Simulation summary

r2SCAN run on a-InZnO (In:Zn = 5:1), O atom (neighbours Zn at 1.89 Å (which has 4 O), In at 2.06 Å (5 O), In at 2.16 Å (4 O), In at 2.45 Å (6 O); 2.31 Å from the defect) at an O vacancy holding one H (charge +1; as H on metal; the missing O was bonded to 3 In; nearest metals In at 2.1 Å, In at 2.3 Å, In at 2.4 Å, Zn at 3.1 Å and In at 3.8 Å) (remark: such values missed their lab check; a learned potential made the glass) finished: ¹⁷O quadrupolar coupling constant C_Q = -1.50 MHz, EFG asymmetry parameter η = 0.75
LAK on r2SCAN geometries run on a-InGaO (In:Ga = 2:1), O atom (of a hydroxyl; neighbours Ga at 2.00 Å (which has 5 O), In at 2.30 Å (6 O), In at 2.50 Å (5 O); H at 0.970 Å; 0.97 Å from the defect) at interstitial H (charge -1; as a hydroxyl; nearest metals Ga at 2.4 Å, In at 2.7 Å, In at 2.8 Å, Ga at 2.8 Å and In at 3.0 Å) (remark: such values missed their lab check; a learned potential made the glass; it may ionize in a larger cell; metals trap two of the electrons, and in HSE06 such forms are almost never as stable as charge +1) finished: ¹⁷O quadrupolar coupling constant C_Q = -7.19 MHz, EFG asymmetry parameter η = 0.27
r2SCAN run on a-InGaZnO4 model prepared by cooling at 270 K/ps, O atom (bonded to 2 In and 1 Ga; to 2 In, 1 Ga and 1 Zn without the defect; 2.75 Å from the defect) at interstitial H (charge +1; as a hydroxyl; nearest metals Zn at 2.6 Å, In at 2.6 Å, In at 2.7 Å, Zn at 2.9 Å and Ga at 3.2 Å) (remark: such values missed their lab check; a learned potential made the glass; includes a lasting rearrangement of the glass) finished: ¹⁷O quadrupolar coupling constant C_Q = 4.98 MHz, EFG asymmetry parameter η = 0.28
HSE06 on r2SCAN geometries run on a-InZnO (In:Zn = 1:1), O atom (bonded to 2 In and 2 Zn; 2.91 Å from the defect) at an O vacancy holding one H (charge +1; as H on metal; the missing O was bonded to 3 In and 1 Zn; nearest metals Zn at 1.8 Å, In at 2.2 Å, In at 2.3 Å, In at 2.8 Å and In at 2.9 Å) (remark: such values missed their lab check; a learned potential made the glass; the sign means little, as η is near 1) finished: ¹⁷O quadrupolar coupling constant C_Q = 3.48 MHz
LAK on r2SCAN geometries run on a-GaZnO (Ga:Zn = 5:1), O atom (bonded to 3 Ga at 1.84 to 1.94 Å), pristine structure from quench run 6 (remark: such values missed their lab check; a learned potential made the glass) finished: ¹⁷O quadrupolar coupling constant C_Q = 5.57 MHz
LAK on r2SCAN geometries run on a-InGaO (In:Ga = 1:1), O atom (bonded to 4 In at 2.16 to 2.27 Å), pristine structure from quench run 8 (remark: such values missed their lab check; a learned potential made the glass) finished: ¹⁷O quadrupolar coupling constant C_Q = 2.53 MHz
LAK on r2SCAN geometries run on amorphous In-Zn oxide (In:Zn = 1:3), O atom (bonded to 2 In and 2 Zn; 3.18 Å from the defect) at an O vacancy with one H 3.4 Å away (charge -1; as H on metal; the missing O was bonded to 3 In and 1 Zn; the metals nearest to the vacant site are In at 1.7 Å, Zn at 2.0 Å, Zn at 2.2 Å, Zn at 2.7 Å and Zn at 3.0 Å) (remark: such values missed their lab check; a learned potential made the glass; it may ionize in a larger cell; metals trap two of the electrons, and in HSE06 such forms are almost never as stable as charge +1) finished: ¹⁷O quadrupolar coupling constant C_Q = 2.96 MHz
r2SCAN run on a-InGaO (In:Ga = 1:5), O atom (bonded to 1 In and 2 Ga; 3.35 Å from the defect) at an O vacancy holding one H (charge -1; as H on metal; the missing O was bonded to 3 Ga; nearest metals Ga at 1.7 Å, Ga at 1.8 Å, Ga at 2.2 Å, In at 3.2 Å and Ga at 3.4 Å) (remark: such values missed their lab check; a learned potential made the glass; metals trap two of the electrons, and in HSE06 such forms are almost never as stable as charge +1) finished: ¹⁷O quadrupolar coupling constant C_Q = 6.03 MHz, EFG asymmetry parameter η = 0.10
LAK on r2SCAN geometries run on amorphous In-Ga-Zn oxide (In:Ga:Zn = 2:3:1), O atom (bonded to 2 In and 2 Ga; 2.61 Å from the defect) at interstitial H (charge -1; as H on metal; nearest metals Ga at 1.7 Å, In at 1.9 Å, Ga at 2.8 Å, Ga at 3.0 Å and Ga at 3.0 Å) (remark: such values missed their lab check; a learned potential made the glass; usually not the lowest form at this charge) finished: ¹⁷O quadrupolar coupling constant C_Q = 2.00 MHz
LAK on r2SCAN geometries run on amorphous In-Ga-Zn-O (In:Ga:Zn = 2:1:1), O atom (bonded to 3 In and 1 Zn at 1.99 to 2.31 Å), pristine structure from quench run 8 (remark: such values missed their lab check; a learned potential made the glass) finished: ¹⁷O quadrupolar coupling constant C_Q = -2.92 MHz
LAK on r2SCAN geometries run on amorphous In-Ga-Zn oxide (In:Ga:Zn = 1:1:4), O atom (bonded to 1 Ga and 3 Zn; 3.36 Å from the defect) at interstitial H (charge +1; as a hydroxyl; nearest metals Zn at 2.4 Å, Zn at 2.5 Å, Zn at 2.5 Å, Zn at 2.7 Å and In at 3.2 Å) (remark: such values missed their lab check; a learned potential made the glass) finished: ¹⁷O quadrupolar coupling constant C_Q = 3.57 MHz
HSE06 on r2SCAN geometries run on amorphous In2O3, O atom (bonded to 4 In; 2.91 Å from the defect) at interstitial H (charge -1; as a hydroxyl; nearest metals In at 2.5 Å, In at 2.6 Å, In at 2.7 Å, In at 2.8 Å and In at 2.9 Å) (remark: such values missed their lab check; a learned potential made the glass; it may ionize in a larger cell; metals trap two of the electrons, and in HSE06 such forms are almost never as stable as charge +1; includes a lasting rearrangement of the glass) finished: ¹⁷O quadrupolar coupling constant C_Q = 1.84 MHz
r2SCAN run on a-InZnO (In:Zn = 1:2), O atom (neighbours Zn at 1.97 Å (which has 4 O), Zn at 2.06 Å (5 O), In at 2.17 Å (6 O), Zn at 2.41 Å (4 O); 2.59 Å from the defect) at an O vacancy with one H 2.6 Å away (charge -1; as H on metal; the missing O was bonded to 2 In and 1 Zn; the metals nearest to the vacant site are Zn at 1.7 Å, In at 1.7 Å, In at 1.9 Å, In at 3.2 Å and Zn at 3.7 Å) (remark: such values missed their lab check; a learned potential made the glass; metals trap two of the electrons, and in HSE06 such forms are almost never as stable as charge +1) finished: ¹⁷O quadrupolar coupling constant C_Q = -3.16 MHz, EFG asymmetry parameter η = 0.81
LAK on r2SCAN geometries run on amorphous In-Ga-Zn oxide (In:Ga:Zn = 3:2:1), O atom (bonded to 2 In, 1 Ga and 1 Zn; 3.51 Å from the defect) at an O vacancy holding one H (charge -1; as H on metal; the missing O was bonded to 1 In and 2 Ga; nearest metals Ga at 1.8 Å, In at 2.4 Å, Ga at 2.8 Å, In at 3.4 Å and Ga at 3.5 Å) (remark: such values missed their lab check; a learned potential made the glass; it may ionize in a larger cell; metals trap two of the electrons, and in HSE06 such forms are almost never as stable as charge +1) finished: ¹⁷O quadrupolar coupling constant C_Q = 2.17 MHz
LAK on r2SCAN geometries run on amorphous In-Ga-Zn-O (In:Ga:Zn = 5:1:3), O atom (bonded to 2 In, 1 Ga and 1 Zn; 2.47 Å from the defect) at an O vacancy with one H 3.0 Å away (charge -1; as H on metal; the missing O was bonded to 1 Ga and 2 Zn; the metals nearest to the vacant site are Ga at 1.6 Å, Zn at 1.7 Å, Zn at 2.0 Å, Zn at 3.0 Å and Zn at 3.2 Å) (remark: such values missed their lab check; a learned potential made the glass; it may ionize in a larger cell; metals trap two of the electrons, and in HSE06 such forms are almost never as stable as charge +1) finished: ¹⁷O quadrupolar coupling constant C_Q = -2.67 MHz
HSE06 on r2SCAN geometries run on amorphous In-Ga-Zn-O (In:Ga:Zn = 1:1:2), O atom (bonded to 1 Ga and 2 Zn; 3.96 Å from the defect) at an O vacancy holding one H (charge -1; as H on metal; the missing O was bonded to 1 In, 1 Ga and 2 Zn; nearest metals In at 1.7 Å, Zn at 2.1 Å, Zn at 2.2 Å, Ga at 2.6 Å and Ga at 3.5 Å) (remark: such values missed their lab check; a learned potential made the glass; metals trap two of the electrons, and in HSE06 such forms are almost never as stable as charge +1) finished: ¹⁷O quadrupolar coupling constant C_Q = 5.34 MHz
LAK on r2SCAN geometries run on a-InGaO (In:Ga = 1:2), O atom (bonded to 1 In and 2 Ga; 3.22 Å from the defect) at interstitial H (charge -1; as a hydroxyl; nearest metals Ga at 2.5 Å, Ga at 2.6 Å, In at 2.7 Å, In at 3.2 Å and Ga at 3.2 Å) (remark: such values missed their lab check; a learned potential made the glass; metals trap two of the electrons, and in HSE06 such forms are almost never as stable as charge +1) finished: ¹⁷O quadrupolar coupling constant C_Q = 4.52 MHz
HSE06 on r2SCAN geometries run on a-GaZnO (Ga:Zn = 1:1), O atom (bonded to 1 Ga and 3 Zn; to 1 Ga and 2 Zn without the defect; 3.88 Å from the defect) at an O vacancy holding one H (charge -1; as H on metal; the missing O was bonded to 2 Ga and 1 Zn; nearest metals Ga at 1.7 Å, Ga at 2.0 Å, Zn at 2.2 Å, Ga at 3.6 Å and Ga at 3.6 Å) (remark: such values missed their lab check; a learned potential made the glass; metals trap two of the electrons) finished: ¹⁷O quadrupolar coupling constant C_Q = 2.80 MHz
LAK on r2SCAN geometries run on a-InZnO (In:Zn = 2:1), O atom (bonded to 3 In and 1 Zn; 2.84 Å from the defect) at two interstitial H from a split H2 (charge 0; as one H on metal and a hydroxyl; the metals nearest to either H are Zn at 1.6 Å, Zn at 1.7 Å, In at 2.6 Å, Zn at 2.6 Å and In at 2.6 Å) (remark: such values missed their lab check; a learned potential made the glass) finished: ¹⁷O quadrupolar coupling constant C_Q = -3.16 MHz
HSE06 on r2SCAN geometries run on amorphous In-Ga-Zn oxide (In:Ga:Zn = 2:1:3), O atom (bonded to 2 In and 2 Zn; 3.29 Å from the defect) at an O vacancy holding one H (charge +1; as H on metal; the missing O was bonded to 2 In and 2 Zn; nearest metals Zn at 1.8 Å, In at 2.0 Å, In at 2.5 Å, Zn at 2.7 Å and In at 3.5 Å) (remark: such values missed their lab check; a learned potential made the glass; the sign means little, as η is near 1) finished: ¹⁷O quadrupolar coupling constant C_Q = -1.95 MHz
LAK on r2SCAN geometries run on a-GaZnO (Ga:Zn = 1:5), O atom (bonded to 4 Zn; 3.24 Å from the defect) at an O vacancy holding one H (charge +1; as H on metal; the missing O was bonded to 1 Ga and 3 Zn; nearest metals Ga at 1.8 Å, Zn at 2.1 Å, Zn at 2.6 Å, Zn at 2.8 Å and Ga at 3.2 Å) (remark: such values missed their lab check; a learned potential made the glass) finished: ¹⁷O quadrupolar coupling constant C_Q = 4.61 MHz
r2SCAN run on a-InZnO (In:Zn = 1:5), O atom (bonded to 3 In and 1 Zn; 3.11 Å from the defect) at an O vacancy (charge +2; the missing O was bonded to 2 In and 2 Zn; nearest metals In at 2.4 Å, In at 2.5 Å, Zn at 2.6 Å, Zn at 2.6 Å and Zn at 3.4 Å) (remark: such values missed their lab check; a learned potential made the glass; the sign means little, as η is near 1) finished: ¹⁷O quadrupolar coupling constant C_Q = 2.38 MHz, EFG asymmetry parameter η = 0.98
r2SCAN with semicore states run on amorphous In-Ga-Zn-O (In:Ga:Zn = 10:1:1), O atom (bonded to 3 In and 1 Ga at 2.00 to 2.34 Å), pristine structure from quench run 6 (remark: such values missed their lab check; a learned potential made the glass) finished: ¹⁷O quadrupolar coupling constant C_Q = -2.68 MHz
LAK on r2SCAN geometries run on amorphous In-Ga-Zn-O (In:Ga:Zn = 1:3:2), O atom (bonded to 2 In, 1 Ga and 1 Zn; 3.88 Å from the defect) at interstitial H (charge +1; as a hydroxyl; nearest metals Zn at 2.3 Å, Ga at 2.3 Å, Zn at 2.8 Å, Ga at 2.9 Å and Ga at 3.0 Å) (remark: such values missed their lab check; a learned potential made the glass; includes a lasting rearrangement of the glass) finished: ¹⁷O quadrupolar coupling constant C_Q = -2.50 MHz